First-principles data

When Sr4AgO4(O2) (C2/c) is calculated with r2SCAN, the surface oxygen vacancy formation energy is 0.68 eV.
We ran r2SCAN on KBa5BiZn3Ge5O21 (P2) and found that its surface oxygen vacancy formation energy is -0.98 eV.